Computed values

Compound  System  Theory  Calculated minimum vertical band gap [eV]
cubic perovskite rubidium trifluorocadmate  +0.75% shear, axes [001] and [110]  GW (G0W0 from PBE)  7.764
AlIn4GaTe6  sheet  HSE06@PBE  2.077